r2SCAN+U gives Sr4Mn3O10 (strontium manganese oxide) (Cmce, no. 64) a Mn–O nearest-neighbor distance of 1.79 angstrom and a Sr–O nearest-neighbor distance of 2.41 angstrom.